Compound & Symmetry & System & Functional & Calculated band gap [eV] & measured \\
\hline
Ga4AlAs3Sb2 & Imm2 & +1.5% biaxial strain in the (100) plane & HSE06 & 0.7 & - \\
Ge2Te5 & C2/m & +3.6% shear deformation between [100] and [010] & HSE06 & 0.7 & - \\
CuInSe2 & Ima2 & Ima2 order & PBEsol & 0.0 & CuInSe2 (chalcopyrite, I-42d): band gap 0.98 eV \\
Bi3As5Te6 & Pm & (001) biaxial strain, ε_∥ = +2%, ε_⊥ = 0 & HSE06 & 0.0 & - \\